Calculated properties

Q: What does HSE06 hybrid DFT give for a (100)-oriented surface of BaCu2HfSe4 (space group I222, no. 23) (thickness t = 12.6 Å)?
A: The electron affinity is 3.6 eV.

Q: What does HISS+SOC give for a 2D form of HfSSe?
A: The electron affinity is 4.9 eV.

Task: estimate the HSE06 hybrid DFT result for a (010) thin film of Ba2InPbP (ca. 10 Å thick, in the ordered crystal's own setting, outermost In sites occupied by Ga).
Answer: electron affinity 3.1 eV

Q: What does r2SCAN meta-GGA give for a (001)-oriented surface of ZrSi2O6 (space group C2/c, no. 15) (thickness t = 5.1 Å)?
A: The electron affinity is 3.5 eV.

Task: estimate the HSEsol result for a (010)-oriented surface of ordered Ge0.5Si0.5O2 (space group Cmmm, no. 65) (thickness t = 6.1 Å).
Answer: electron affinity 4.7 eV

Q: What does r2SCAN meta-GGA give for the (11-20) surface of KTe (space group P63/mmc) (11.1 Å film)?
A: The electron affinity is 2.6 eV.

Q: What does vdW-DF2 give for a (11-20)-oriented surface of ordered Ba0.5Sr0.5ZnSi0.5Sn0.5 (space group P3m1, no. 156) (thickness t = 4.4 Å)?
A: The electron affinity is 2.1 eV.

Task: estimate the r2SCAN+D3(BJ)-ATM result for a (100)-oriented surface of BiSO (space group I4/mmm, no. 139) (thickness t = 3.9 Å).
Answer: electron affinity 3.4 eV

Task: estimate the revTPSS result for a 2D form of ordered W0.5Mo0.5Se0.5Te1.5 (remark: doubtful).
Answer: electron affinity 4.0 eV

Task: estimate the HSE06 hybrid DFT result for the (100) surface of Hf2CuIn (space group I4/mmm) (4.4 Å film).
Answer: electron affinity 3.9 eV

Task: estimate the r2SCAN+rVV10 result for the (111) surface of Sc2CrH6 (space group Fm-3m) (3.7 Å film).
Answer: electron affinity 2.3 eV

Task: estimate the HSEsol result for the (11-20) surface of hexagonal CsVCl3 (space group P63/mmc) (14.4 Å film) (remark: not the ground state).
Answer: electron affinity 2.0 eV

Q: What does vdW-DF-cx give for a (110)-oriented surface of BaAs2Te2Se6 (space group P-1, no. 2) (thickness t = 4.3 Å)?
A: The electron affinity is 3.4 eV.

Task: estimate the r2SCAN+D4 result for the (010) surface of Cs2Cd2OSe2 (space group C2/m) (6.5 Å film).
Answer: electron affinity 2.4 eV

Task: estimate the HSE06 hybrid DFT result for a (100)-oriented surface of In2GaAsSb2 (space group I-4m2, no. 119) (thickness t = 6.6 Å).
Answer: electron affinity 4.3 eV

Q: What does TASK give for a (11-20)-oriented surface of GaSiO3 (space group P-31m, no. 162) (thickness t = 7.0 Å)?
A: The electron affinity is 2.7 eV.